Simulation summary

compound & space group & system & functional & remark & result \\
\hline
Pd2Ni2GeSi3 & Pm & -0.5% biaxial strain in the (001) plane & DFT (PBEsol) & - & DOS near E$_{F}$ (about ±0.2 eV) 0.346 states/eV per atom \\
RuCo$_{3}$Si$_{4}$ & R3 & - & DFT (PBEsol) & - & DOS near E$_{F}$ (about ±0.2 eV) 0.618 states/eV per atom; near-E$_{F}$ spin polarization -33.76 %; largest on-site spin moment 0.249 μ_B \\
ZrTa$_{3}$Si$_{4}$ & Pmm2 & - & DFT (PBE) & - & DOS near E$_{F}$ (about ±0.2 eV) 0.438 states/eV per atom \\
WN & F$\bar{4}$3m & - & r2SCAN meta-GGA & - & DOS near E$_{F}$ (about ±0.2 eV) 0.883 states/eV per atom; mean Fermi velocity ⟨v$_{F}$⟩ 4.988 10⁵ m/s; total energy per atom referenced to the wurtzite (B4) structure 303.1 meV/atom \\
AuBe5-type ZrNi5 & F-43m & - & DFT (PBE) & - & DOS near E$_{F}$ (about ±0.2 eV) 1.167 states/eV per atom; near-E$_{F}$ spin polarization -23.43 %; largest on-site spin moment 0.277 μ_B \\
Ti2HfCN2 & Imm2 & +0.5% uniaxial strain along [100] & r2SCAN meta-GGA & - & DOS near E$_{F}$ (about ±0.2 eV) 0.353 states/eV per atom \\
NaLiNi$_{2}$O$_{4}$ & C2/m & (001) biaxial strain, ε = -1% & DFT (PBE) & doubtful & DOS near E$_{F}$ (about ±0.2 eV) 0.095 states/eV per atom; near-E$_{F}$ spin polarization 69.10 % \\
Tc & Im$\bar{3}$m & - & DFT (PBE) & - & DOS near E$_{F}$ (about ±0.2 eV) 1.436 states/eV per atom; mean Fermi velocity ⟨v$_{F}$⟩ 5.718 10⁵ m/s; energy relative to the face-centred cubic (fcc) structure 183.6 meV/atom \\